- trigonal SnRb2TeO6 [P-31c]: r2SCAN+rVV10 shear modulus 34 GPa, Young's modulus 87 GPa
- tetragonal CrBa2RbTe4Br [I4/mcm]: DFT-PBE density 4.84 g/cm³, energy above competing phases 126 meV/atom, cohesive energy 3.33 eV/atom, states at Fermi level 0.14 per eV per atom
- orthorhombic tantalum nickel germanide (TaNiGe) [Pnma]: DFT-r2SCAN shear modulus 83 GPa, Young's modulus 221 GPa
- orthorhombic PdBF5 [Imm2]: DFT-r2SCAN net magnetic moment 0.00 μB/atom
- Rb4MnSe3 [P63/mmc]: DFT-r2SCAN volume 44.6 Å³/atom
- trigonal strontium calcium copper sulfide (SrCaCu4S4) [P-3m1]: r2SCAN+rVV10 density 4.82 g/cm³, energy above competing phases 29 meV/atom, cohesive energy 4.40 eV/atom
- orthorhombic lithium copper zinc oxide (Li6Cu2Zn3O8) [Pmm2]: DFT-r2SCAN net magnetic moment 0.00 μB/atom
- NiPtAs [P-62m]: DFT-r2SCAN volume 14.5 Å³/atom
- NiThSe [P63/mmc]: DFT-r2SCAN density 10.53 g/cm³, energy above competing phases 186 meV/atom, cohesive energy 5.45 eV/atom, states at Fermi level 0.17 per eV per atom
- rhombohedral intermetallic Ca3Ni7Cu2 [R-3m]: DFT-r2SCAN (remark: the magnetic order is undecided) largest atomic moment 0.35 μB, magnetisation 0.10 T, size of the spin polarisation at Fermi level 35 %, lead of parallel spins over the best other order 4 meV per magnetic atom
- tetragonal strontium iridium hydride (Sr2IrH5) [P4/nmm]: DD-r2SCANH with spin-orbit coupling calculated band gap 1.65 eV
- tetragonal Al2NaOF5 [P4/mmm]: DFT-HSE06 calculated band gap 7.44 eV
- tetragonal magnesium manganese telluride (MgMn3Te4) [P-4m2]: a test of r2SCAN+rVV10's magnetic order (no splitting calculated) mean altermagnetic splitting in HSE06 0.000 eV
- cubic sodium lithium sulfide (NaLiS) [P-43m]: r2SCAN+rVV10 calculated band gap 3.69 eV
- trigonal AlLaTeO6 [P-31c]: r2SCAN+rVV10 volume 12.8 Å³/atom
- monoclinic lanthanum rhenium oxide (La2ReO6) [P2_1/c]: a test of r2SCAN's magnetic order (no splitting calculated) mean altermagnetic splitting in HSE06 0.000 eV
- orthorhombic gadolinium iron carbide (GdFeC2) [Amm2]: r2SCAN+rVV10 net magnetic moment 0.00 μB/atom
- LuAuAl2 [Cmcm]: DFT-r2SCAN net magnetic moment 0.00 μB/atom
- K3TlO3 [P21/c]: DFT-r2SCAN formation energy -1.22 eV/atom
- PdV2S4 [I-4m2]: DFT-r2SCAN density 4.67 g/cm³, cohesive energy 4.53 eV/atom, states at Fermi level 0.178 per eV per atom
- orthorhombic potassium hafnium rhenium oxide (KHfReO6) [Ima2]: DFT-r2SCAN formation energy -2.50 eV/atom
- orthorhombic CsPO2F2 [Imma]: DFT-HSE06 calculated least direct gap 6.87 eV, density 3.19 g/cm³, energy above competing phases 14 meV/atom
- rhombohedral Co2O3H3Cl [R-3m]: DFT-r2SCAN largest atomic moment 2.60 μB, magnetisation 0.36 T, lead of parallel spins over the best other order -6 meV per magnetic atom
- orthorhombic ReRbN2S [Pbcm]: DFT-r2SCAN density 4.29 g/cm³, cohesive energy 4.63 eV/atom